compound & symmetry & functional & shear elastic modulus [GPa] & E [GPa] & Poisson's coefficient ν & theoretical density [g/cm3] & bulk modulus B [GPa] & AU \\
\hline
Ge4HfRh6 & No. 187 & r²SCAN & 72.6 & 195 & 0.34 & 10.9 & 210 & 0.30 \\
Ca2O10Si2TiZr & No. 2 & r²SCAN & 71.5 & 180 & 0.26 & 3.73 & 119 & 0.97 \\
Mo3Nb2 & No. 139 & r²SCAN & 93.9 & 248 & 0.32 & 9.55 & 234 & 0.59 \\
S2Sc3Si & No. 71 & r²SCAN & 65.8 & 160 & 0.22 & 3.36 & 94.0 & 0.39 \\
Cu3Se2Te2V & No. 35 & r²SCAN & 22.4 & 56.0 & 0.25 & 5.73 & 37.0 & 0.07 \\
Ca3LaO6Rh & No. 167 & r²SCAN & 39.6 & 107 & 0.35 & 5.22 & 117 & 1.3 \\
II-Nb2Ni4O9 & - & r2SCAN+U & 76.7 & 201 & 0.31 & 5.90 & 180 & 0.04 \\
Be2Dy2GeO7 & No. 113 & r²SCAN & 89.9 & 229 & 0.27 & 6.73 & 169 & 0.10 \\
In3La5Y & No. 193 & r²SCAN & 18.0 & 46.8 & 0.30 & 6.45 & 38.7 & 0.86 \\
Pt4RhSc5 & No. 123 & r²SCAN & 43.4 & 119 & 0.37 & 10.5 & 151 & 0.57 \\
MgNi2O4 & Cm & r2SCAN+U & 67.0 & 179 & 0.33 & 4.94 & 178 & 0.82 \\
C2H2N8O3Pb & No. 15 & r2SCAN+rVV10 & 21.9 & 57.2 & 0.31 & 3.91 & 44.7 & 2.6 \\